Calculated properties

TiNbMoAl [P4mm] by PBEsol -> formation energy -0.28 eV/atom